At the HSE06 with spin-orbit coupling level, CdP2 (P-3m1) shows a decrease in the HSE06 bandgap on including SOC of 0.00 eV.